r2SCAN run on ZB gallium arsenide, As_Ga–B_Ga pair, q = 0 (remark: such values missed their lab check; one k-point can split like atoms by about 0.3 eV) finished: As 3d EB(defective) − EB(pristine) in the initial-state picture for an atom 1.2 Å from the defect centre = -0.02 eV, As 3d EB(defective) − EB(pristine) in the initial-state picture for an atom 2.1 Å from the defect centre = 0.94 eV, As 3d EB(defective) − EB(pristine) in the initial-state picture for an atom 2.9 Å from the defect centre = 0.25 eV, As 3d EB(defective) − EB(pristine) in the initial-state picture for an atom 3.0 Å from the defect centre = 0.24 eV, As 3d core-electron binding energy shift ΔCEBE referenced to defect-free bulk (initial-state model, mean of 2 atoms at a distance of 3.3 Å from the defect centre) = 0.38 eV, As 3d EB(defective) − EB(pristine) in the initial-state picture for an atom 4.0 Å from the defect centre = 0.15 eV